{"formula": "interstitial-type O defect near the boundary of non-crystalline HfO₂ on non-crystalline In₂O₃", "case": "1.7 Å into the amorphous HfO2 from interface 2, bonded to 2 In + 1 O at charge +2, bonded to 2 Hf + 1 In at charge -2", "xc": "TASK", "remark": "one site in one model; a metastable level in HSE06; includes a wider rearrangement of the stack; the defect moves or rebonds away from this site; not converged with the cell's size; the same calculation in HSE06 missed its lab check", "thermodynamic charge-state transition energy (-1/-2) measured from the valence band top of amorphous In₂O₃ [eV]": 0.37}